Simulation summary

ordered Sc₀.₈₇₅In₀.₁₂₅N (Cmmm) by r2SCAN meta-GGA -> lattice parameter a 6.387 angstrom, b-axis lattice constant 9.045 angstrom, length of lattice vector c 6.389 angstrom, density 4.873 g/cm3, average nearest-neighbour interatomic distance 2.229 angstrom
LaCaNaF₆ (P3) by r2SCAN meta-GGA -> lattice parameter a 6.056 angstrom, length of lattice vector c 3.758 angstrom, density 4.396 g/cm3, average nearest-neighbour interatomic distance 2.336 angstrom
Ge2SiN4 (Imma), -2.25% biaxial strain in the (001) plane by r2SCAN meta-GGA -> lattice parameter a 5.551 angstrom, b-axis lattice constant 5.578 angstrom, length of lattice vector c 8.203 angstrom, density 5.998 g/cm3, average nearest-neighbour interatomic distance 1.873 angstrom, shortest center-to-vertex distance in the Si coordination polyhedron 1.882 angstrom
Ga₂InP₃ (Cmc2₁), -1.2% (100) biaxial strain by r2SCAN meta-GGA -> lattice parameter a 3.969 angstrom, b-axis lattice constant 20.32 angstrom, length of lattice vector c 6.430 angstrom, density 4.448 g/cm3, average nearest-neighbour interatomic distance 2.373 angstrom, shortest center-to-vertex distance in the P coordination polyhedron 2.336 angstrom
PtRhIrTi (Pmmm), uniaxially strained by -1.5% along [100] by r2SCAN meta-GGA -> lattice parameter a 3.752 angstrom, b-axis lattice constant 3.883 angstrom, length of lattice vector c 3.919 angstrom, density 15.64 g/cm3, average nearest-neighbour interatomic distance 2.700 angstrom, shortest center-to-vertex distance in the Pt coordination polyhedron 2.700 angstrom
InNi₃ (P6₃/mmc) by r2SCAN meta-GGA -> lattice parameter a 5.288 angstrom, length of lattice vector c 4.184 angstrom, density 9.534 g/cm3, average nearest-neighbour interatomic distance 2.518 angstrom, mean nearest-neighbour (NN) distance of indium for a coordination number of 12 2.647 angstrom; vs experimental value: a = 5.32, c = 4.24 Å (Ni3Sn type)
AlGa₂As₃ (I-4m2), +1% (001) biaxial strain by r2SCAN meta-GGA -> lattice parameter a 4.054 angstrom, length of lattice vector c 16.82 angstrom, density 4.698 g/cm3, average nearest-neighbour interatomic distance 2.463 angstrom, shortest center-to-vertex distance in the As coordination polyhedron 2.461 angstrom, longest As bond length in the first coordination shell 2.468 angstrom
SnInPdBa (R3m) by r2SCAN meta-GGA -> lattice parameter a 4.644 angstrom, length of lattice vector c 18.96 angstrom, density 6.714 g/cm3, average nearest-neighbour interatomic distance 2.917 angstrom
TlLaSTe (R3m) by HSE06 hybrid DFT -> lattice parameter a 4.461 angstrom, length of lattice vector c 23.65 angstrom, density 6.146 g/cm3, average nearest-neighbour interatomic distance 3.084 angstrom, mean nearest-neighbour (NN) distance of tellurium for a coordination number of 6 3.298 angstrom
Cd2Zn4S3Se3 (P3m1) by HSE06 hybrid DFT -> lattice parameter a 4.017 angstrom, length of lattice vector c 20.02 angstrom, density 4.863 g/cm3, average nearest-neighbour interatomic distance 2.438 angstrom, shortest center-to-vertex distance in the Zn coordination polyhedron 2.349 angstrom, longest Zn bond length in the first coordination shell 2.470 angstrom
ordered In₀.₅Al₀.₅P (I-42d) by r2SCAN meta-GGA -> lattice parameter a 5.691 angstrom, length of lattice vector c 11.33 angstrom, density 3.689 g/cm3, average nearest-neighbour interatomic distance 2.419 angstrom, mean nearest-neighbour (NN) distance of indium for a coordination number of 4 2.553 angstrom
CsPbO6I (P312), at 10 GPa by r2SCAN meta-GGA -> lattice parameter a 5.379 angstrom, length of lattice vector c 5.877 angstrom, density 6.350 g/cm3, average nearest-neighbour interatomic distance 2.005 angstrom, shortest center-to-vertex distance in the Cs coordination polyhedron 2.767 angstrom, longest Cs bond length in the first coordination shell 2.767 angstrom